Simulation summary

Ti2WMoS8 (space group Pmm2), neutral S vacancy (V_S) (next to 2 Mo and 1 Ti), 24-atom cell, μ_i = μ_i(pure element)
functional: optB88-vdW
remark: doubtful: it includes the strain energy of another functional's geometry
formation energy: 2.56 eV

Cd2Zn2SSe3 (space group Amm2), neutral Cd vacancy (V_Cd), 32-atom cell, μ_i = μ_i(pure element)
functional: PBEsol
formation energy: 3.19 eV